Simulation summary

| Formula | Method | Remark | Result |
|---|---|---|---|
| film of fcc Ag(110) on M-LiTa₃O₈(110) | r²SCAN+rVV10 with HSE06 band edges | this method failed a lab check: a barrier's change between two metals on one substrate | electron barrier 0.20 eV; hole barrier 4.71 eV |
| TaNi2Ga on AlN(0001) | DFT (r2SCAN) | - | interface energy 2.24 J/m² |